unsupported 5-cation-layer ZrO2 (111) slab cleaved from the cubic Fm-3m phase, at +3% biaxial strain, bare, held to its symmetry by r2SCAN on r2SCAN+rVV10 geometries (remark: not checked against measurements) => parent-crystal energy at the film's strain, referenced to the bulk monoclinic P21/c phase at zero strain 214.6 meV per cation
vacuum-separated Hf0.5Zr0.5O2 (001) slab containing 6 cation planes and constructed from the tetragonal structure (space group P42/nmc), indexed on a 3.6 × 3.6 × 5.2 Å cell, Hf and Zr in alternate planes, at +1.5% biaxial strain, bare by PBEsol on r2SCAN+rVV10 geometries (remark: not checked against measurements) => parent-crystal energy at the film's strain, referenced to the bulk monoclinic P21/c phase at zero strain 138.0 meV per cation